Within band alignment (HSE06, as a correction to r2SCAN+rVV10), the (021) surface of SrV2O5 in Pmmn (remark: about 1.3 eV less on a face of like energy) is found to have a HSE06 valence band offset (hole barrier) from GaAs at the most stable surface of 1.30 eV.